First-principles data

Crystal & Space group & Method & Remark & Calculated band gap [eV] \\
\hline
Br4 Cs2 I2 Zr1 & I4/mmm & hybrid DFT (HSE06) & - & 3.13 \\
Ag1 P1 S2 & C2/c & hybrid DFT (HSE06) & - & 2.35 \\
Br6 Cs1 In1 Pb1 & P312 & hybrid DFT (HSE06) & - & 3.53 \\
KDy(C$_2$O$_4$)(SO$_4$)·H$_2$O & P2$_1$/c & r²SCAN+rVV10 & 4f levels left out & 3.76 \\